Simulation summary

Crystal; Case; Theory; Remark; Result
aqueous half-reaction [Fe(NH3)6]³⁺ + e⁻ ⇌ [Fe(NH3)6]²⁺; -; r2SCAN-D4/SMD//B3LYP-D4 with no outer waters and a literature proton hydration energy; "the same calculation in ωB97M-V/SMD missed its lab check; the method's mean absolute error on like measurements is 0.26 V"; standard redox potential (vs. SHE) 0.18 V
Si(100)-(2×1), with one H on each dimer atom; "C atom (in C5H13AlO; bonded to H, O and 2 C) of reacted AlMe2(OiPr) (inserted into a surface Si-Si bond), coverage 0.85 per nm²"; PBEsol ΔSCF on r2SCAN+rVV10 geometries; "not checked against measurements; other products may be lower; less sure, as electrons probably drifted into a level that the hole pulls down"; ΔEB(C 1s) relative to C bound to H, O and 2 C in the free Me2Al(OiPr) molecule -0.20 eV